formula  symmetry  system  theory  result
Mn2HgS3(100)  No. 44  d_slab = 6.1 Å  GGA-PBE  calculated bandgap 0.0 eV
L10 PdNi  P4/mmm  (110) surface, 5.6 Å film  RPBE  magnetic moment 0.6 μ_B/atom